Simulation summary

Crystal & Space group & System & Method & Remark & Surface energy σ [J m⁻²] \\
\hline
Ga₂Au₂Sb(0001) surface & P6₃/mmc, hexagonal & t_film = 19.2 Å & HSE06 & doubtful: it includes the strain energy of another functional's geometry & 0.60 \\
La2Pd6In & P-3m1 & (10-11) surface, 7.7 Å film & PBEsol & - & 1.15 \\
In₂AgNi₂(10-10) surface & P-3m1, trigonal & t_film = 11.2 Å & PET-OMat-S (machine-learned potential) & doubtful: the cell's symmetry or starting geometry may have kept it from a lower structure & 1.14 \\
lanthanum fluoride selenide(11-20) surface & P6₃/mmc, hexagonal & t_film = 8.4 Å & PBEsol & - & 0.77 \\